DFT results

AsB2Sb (space group No. 160)
functional: PBE0@PBE
calculated minimum direct band gap: 2.722 eV

AlGa4Sb5 (space group No. 82)
functional: DFT (PBEsol)
formation energy: -0.12 eV/atom

WMoTe4, sheet, +2% biaxial strain in its plane
functional: PW91
E_strain: 11.33 meV/atom
mean normal membrane stress (tension positive): 2.142 N/m

Ge2STe (space group No. 6), +1.6% biaxial strain in the (001) plane
functional: DFT (PBE)
unit cell dimension a: 4.419 angstrom
b-axis lattice constant: 4.070 angstrom
unit-cell parameter c: 6.003 angstrom
D_calc: 4.728 g/cm3
mean nearest-neighbour distance: 2.566 angstrom
shortest Ge–neighbor distance in the first coordination shell: 2.428 angstrom

Cl2F4K2Re (space group No. 123), at 4.5 GPa
functional: DFT (PBE)
calculated band gap Eg: 0.00 eV

Zr3Ta3Al2C4 (space group P3m1)
functional: MACE-MPA-0 (machine-learned potential)
second-order elastic constant C44: 113.6 GPa
ν (Hill average): 0.254
longitudinal acoustic velocity (polycrystalline average): 6.239 km/s
speed of sound (shear waves, polycrystal): 3.584 km/s
θD from elastic constants: 486.9 K

CoAl (space group Pmm2)
functional: DFT (PBEsol)
calculated band gap Eg: 0.00 eV
measured: CoAl (Pm-3m): band gap 0 eV (metallic, no gap)

TiMoS4 (space group P-6m2), -3% biaxial strain in the (0001) plane
functional: PBE+D3(BJ)
mean atomic volume: 16.8 Å³/atom

C3Cr2Nb4 (space group No. 164)
functional: PET-OMat-S (machine-learned potential)
remark: without LO-TO splitting
highest phonon wavenumber at q = 0 (without LO–TO splitting): 638 cm-1

Co3Fe (space group No. 25), -3% biaxial strain in the (010) plane, other dimensions held
functional: optB86b-vdW
density of electronic states g(E) within roughly 0.2 eV on either side of the Fermi level: 1.232 states/eV per atom
average vF: 2.140 10⁵ m/s
near-EF spin polarization: -35.52 %
maximum local spin moment: 2.230 μ_B

FeSi2Y2 (space group No. 12)
functional: DFT (PBE)
net magnetization: 0.00 Bohr magnetons per atom

Mo2S7SeW2 (space group No. 156), -1% biaxial strain in the (0001) plane
functional: GFN1-xTB (tight binding)
remark: doubtful
conduction-band effective mass: 1.28 m₀

MoO6W (space group No. 6), +2.4% uniaxial strain along [010], other dimensions held
functional: PBE0@PBE
calculated minimum direct band gap: 4.489 eV

CuGeO2 (space group No. 36)
functional: DFT (PBEsol)
remark: doubtful: it relaxed to a cell whose proportions differ from the given one's by over 8%
mean atomic volume: 11.6 Å³/atom

Sb2Se2Te, free-standing 2D crystal, +2.25% uniaxial strain in its plane, at right angles to a shortest lattice vector
functional: DFT (PBE)
conduction-band effective mass: 0.10 m₀

wurtzite indium antimonide, -1% biaxial strain in the (11-20) plane
functional: DFT (PBE)
(11-20) out-of-plane strain: 0.756 %

K3NaCr2O8 (space group P-3m1), -1% biaxial strain in the (10-10) plane
functional: CHGNet 0.3.0 (machine-learned potential)
E_strain: 0.405 meV/atom
⟨σ∥⟩ (tension positive): -0.376 GPa

hcp yttrium
functional: DFT (PBE)
density of electronic states g(E) within roughly 0.2 eV on either side of the Fermi level: 1.935 states/eV per atom
average vF: 2.886 10⁵ m/s
ħω_p (directional average): 3.960 eV
ωp (basal plane): 3.313 eV
Drude ħω_p (c-axis component): 5.010 eV
direction-averaged ρλ: 10.38 10⁻¹⁶ Ω m²

CO4Si (space group No. 65), at 20 GPa
functional: HSE06@PBE
calculated minimum direct band gap: 4.166 eV

wurtzite SiGe (space group P63mc)
functional: PET-OMat-S (machine-learned potential)
mean atomic volume: 22.0 Å³/atom

BaO6PbSn2 (space group No. 121), -1.5% biaxial strain in the (001) plane
functional: DFT (PBE)
mean atomic volume: 14.1 Å³/atom

Al2GaInN12Sc8 (space group No. 2)
functional: DFT (PBE)
remark: doubtful
εs: 49.2

indium monotelluride (InTe), free-standing 2D crystal, +2% biaxial strain in its plane
functional: PW91
ionization potential: 5.40 eV

BrCl3Zn2 (space group No. 156)
functional: DFT-LDA
second-order elastic constant C13: 16.20 GPa
second-order elastic constant C33: 39.20 GPa
second-order elastic constant C44: 9.98 GPa

InNaO (space group P4/mmm), +1% biaxial strain in the (001) plane
functional: DFT (r2SCAN)
density of electronic states g(E) within roughly 0.2 eV on either side of the Fermi level: 0.200 states/eV per atom

InCrV2O8 (space group C2/m), -3% biaxial strain in the (001) plane, other dimensions held
functional: DFT (PBEsol)
mean nearest-neighbour distance: 1.754 angstrom
shortest V–neighbor distance in the first coordination shell: 1.664 angstrom
longest V bond length in the first coordination shell: 1.760 angstrom

HfMo2N4W (space group No. 10), at 8 GPa
functional: DFT-LDA
calculated band gap Eg: 0.00 eV

GeS2Sb2Te2 (space group No. 166)
functional: rev-vdW-DF2
mean atomic volume: 25.8 Å³/atom

N2TiZr (space group No. 123), -0.5% biaxial strain in the (110) plane
functional: DFT (PBEsol)
mean atomic volume: 10.6 Å³/atom

CdMgS2 (space group No. 122)
functional: DFT-LDA
mean atomic volume: 23.2 Å³/atom

B4FeNiW4 (space group No. 12), -1.5% biaxial strain in the (100) plane
functional: DFT (PBEsol)
longest Ni bond length in the first coordination shell: 2.071 angstrom
(100) out-of-plane strain: 1.153 %

Mg6CdZnO8 (space group P2/m), +1.5% biaxial strain in the (010) plane
functional: DFT (PBEsol)
mean atomic volume: 10.1 Å³/atom